Calculations on NbIBr3Cl (P-1) with r2SCAN+rVV10 yield an E_above_hull of 9 meV/atom, a cohesive energy of 3.35 eV/atom, a density ρ of 4.30 g/cm³ and a formation energy per atom including spin-orbit coupling of -1.015 eV/atom.
Calculations on Pt4NiCo (P4/mmm, #123) with r²SCAN yield a L* of 87, an a* of 0.00, a CIELAB yellow-blue coordinate b* of 3 and a C* of 3.
With r²SCAN, we obtain for Cm3PS2 (Immm, #71) a magnitude of the Cm spin magnetic moment with spin-orbit coupling of 6.53 Bohr magnetons.
With r²SCAN, we obtain for NaAcC2O6 (Pmc2_1, #26) an electron effective mass m_e* along the c direction of 0.72 m0, an effective mass of electrons along the crystallographic a axis of 0.78 m0 and an electron effective mass along [010] of 1.6 m0.
Calculations on CoMg4O5 (P-1, #2) with HSE yield a highest Co on-site moment magnitude within atom-centered spheres of 2.63 Bohr magnetons.
Calculations on Hf3Au2In3 (P-62m) with r²SCAN yield an absolute value of the nuclear quadrupole coupling constant of indium of 167 MHz and a max. NQR freq. (In) of 26.0 MHz.
With r²SCAN, we obtain for NiSmSi3 (Cmmm, #65) a N_5d(E_F) of Sm in states/(eV·Sm atom) of 0.42, a N_3d(E_F) of Ni in states/(eV·Ni atom) of 0.25 and a N_3p(E_F) of Si in states/(eV·Si atom) of 0.14.
With r2SCAN + spin-orbit coupling, we obtain for C10H8F2O2 (P-1) a spin splitting ΔE_VB of 0.00 meV, a valence-band spin-splitting coefficient α of 0.00 eV Å, a spin-splitting energy ΔE (CB) of 0.00 meV and a conduction-band spin-splitting constant α of 0.00 eV Å.